Calculated properties

Task: estimate the rev-vdW-DF2//r²SCAN+rVV10 result for the removal of one surface atom as SiF4(g) on Cl-terminated Si(100)-(2×1), one Cl per dimer atom, after substituting F for 3.4 Cl per nm² (1.18 nm² surface cell) (remark: not checked against measurements; an upper bound).
Answer: energy required for removal at the least strongly held site found, any ligands being taken from the surface 4.32 eV

Q: What does dielectric-dependent range-separated hybrid r²SCAN give for As on N's site in free-standing monolayer h-BN?
A: The q at E$_{F}$ = E$_{VBM}$ + E$_{g}$/2 is 0.00 e, the largest stable q (signed) is 1 e and the most negative stable charge state is -1 e.

Task: estimate the DFT-LDA result for GaN:Zn,Si (8.33 and 8.33 cat%, respectively), layered hexagonal structure with the layers fixed flat (no applied stress, one SQS realization with cell contents Ga$_{40}$Zn$_{4}$Si$_{4}$N$_{48}$) (remark: not checked against measurements).
Answer: cell parameter a 3.268 angstrom and lattice parameter c 4.622 angstrom

Task: estimate the LAK on r²SCAN geometries result for an O atom (bonded to 3 In and 1 Ga; to 3 In without the defect; 2.58 Å from the defect) at interstitial H (charge -1; as H on metal; nearest metals In at 1.8 Å, In at 2.2 Å, Ga at 2.3 Å, In at 2.6 Å and Ga at 3.5 Å) in amorphous In-Ga oxide (In:Ga = 2:1) (remark: such values missed their lab check; a learned potential made the glass; usually not the lowest form at this charge).
Answer: C_Q (e²qQ/h) of ¹⁷O 2.86 MHz

Task: estimate the r2SCAN meta-GGA result for Mo replacing Ga in beta-Ga$_{2}$O$_{3}$ (most stable geometry for each charge state) (remark: the supercell may bias an open shell's anisotropy; not checked against measurements).
Answer: strain derivative of the defect formation energy, dE_f/dε, for biaxial tension in the (001) plane, q = +2, E$_{F}$ at the VBM -57 meV/% and strain sensitivity of the charged-state formation energy at the VBM, q = +2, uniaxial tensile stress along [100], signed per unit tensile strain 23 meV/%

Task: estimate the ωB97M-V//ωB97X-D3(BJ) result for gaseous MoCl4(NCMe) (name: (acetonitrile)tetrachloromolybdenum).
Answer: molybdenum 4d content of the orbital containing the added electron in the relaxed negative ion 66 %, chlorine 3p content of the orbital containing the added electron in the relaxed negative ion 30 % and RMS orbital radius of the additional electron in the relaxed negative ion 1.7 angstrom

Task: estimate the r²SCAN+rVV10 result for the reaction Al-O + HF → Al-F + H-O of one molecule with one Al-O bond in HfAl$_{2}$O$_{5}$ (amorphous) (one scissile bond of 1.88 Å chosen for a low-energy product, 6 O around the attacked Al, 3 Al around the leaving O at 89° and 120° to the scissile bond) (remark: this method missed its lab check on reaction energies; a learned potential made the glass; other bonds change too; the search is unsure in glasses with a metal; the molecule falls apart with no barrier; includes a lasting rearrangement of the glass).
Answer: ΔG$_{r}$ (T = 25 °C, p$_{i}$ = 1 bar for every gas) -1.16 eV, ΔG$_{r}$ (T = 400 °C, p$_{i}$ = 1 bar for every gas) -0.57 eV and ΔG$_{r}$ (T = 900 °C, p$_{i}$ = 1 bar for every gas) 0.19 eV

Q: What does r²SCAN+rVV10 give for the reaction O-H* + Ru(tmm)(CO)3 → O-Ru(CO)3(tmm·H)* (Ru(tmm)(CO)3 = tricarbonyl(trimethylenemethane)ruthenium) at a full inhibitor layer of butanoic acid (bound by nPrCOOH + OH* → C4H7O2* + H2O; 3.4 per nm²) on amorphous SiO2 with 4.1 OH per nm² (1.45 nm² cell) (remark: an unconfirmed saddle; one patch of a glass that a learned potential made; the slab has a lower form)?
A: The reacting H···C separation at the transition state is 1.25 angstrom, the reacting Ru···O separation at the transition state is 3.49 angstrom, the reacting O···H separation at the transition state is 1.59 angstrom and the reacting Ru···C separation at the transition state is 2.50 angstrom.

Q: What does HISS give for P replacing O in InGaZnO$_{4}$ (P2/m) (cation-ordered structure, O site coordinated by 2 Ga + 2 Zn (mean distance 2.03 Å), total magnetic moment 1 μB for q = +2 and 0 μB for q = +1) (remark: one charge is never the lowest (negative U))?
A: The configuration-coordinate difference ΔQ between the q = +2 and q = +1 equilibrium geometries is 3.40 amu^½ Å and the max. atomic displacement, +2/+1 is 0.16 angstrom.

Task: estimate the transition-state theory on rev-vdW-DF2//r²SCAN+rVV10 result for the reaction O-H* + Si(nPr)(OMe)3 → O-Si(nPr)(OMe)2* + MeOH (Si(nPr)(OMe)3 = trimethoxy(propyl)silane) on native oxide of molybdenum, modeled as amorphous MoO$_{3}$ with 4.1 OH per nm² (1.46 nm² surface unit cell, gas-phase pressure of 10 Pa) (remark: this method missed its lab check on sticking probabilities; a lower path may exist; one patch of a glass that a learned potential made).
Answer: Arrhenius activation energy for reaction from the adsorbed state (250 °C) 1.06 eV, log10 of the first-order rate constant for reaction of the adsorbed species, in s⁻¹, at 250 °C 1.7, lg(k$_{rev}$/s⁻¹), T = 250 °C 3.6 and log10 γ (γ = reaction probability per collision) at 250 °C -9.4

Q: What does r²SCAN+rVV10 give for an unsupported (001) nanosheet comprising 6 cationic layers of orthorhombic Pca21-ZrO$_{2}$ (polar direction [001], 1×2 periodicity, OH⁻/H⁺ adsorbed on the positive/negative surface, 2 of each ion per 53 Å² cell) (remark: not checked against measurements)?
A: The average bond length d$_{avg}$ of O coordinated to 2 metal atoms at the surface with negative polarization charge is 2.02 angstrom, the average Bader charge of 2-fold cation-coordinated oxygen at the negatively polarized surface is -1.26 e, the average bond length d$_{avg}$ of O coordinated to 3 metal atoms at the surface with negative polarization charge is 2.17 angstrom, the average Bader charge of 3-fold cation-coordinated oxygen at the negatively polarized surface is -1.33 e, the average bond length d$_{avg}$ of O coordinated to 4 metal atoms at the surface with negative polarization charge is 2.24 angstrom and the average Bader charge of 4-fold cation-coordinated oxygen at the negatively polarized surface is -1.36 e.

Q: What does r²SCAN + T-matrix and Boltzmann transport give for a Li interstitial in C (Fd-3m) (1E20 defects/cc, defect charge -1, free-carrier scattering off) (remark: this method missed its lab check on dopants that give free carriers)?
A: The κ$_{lat}$ at 300 K with defect-induced IFC changes alone (defect mass set to zero) is 897 W/(m·K).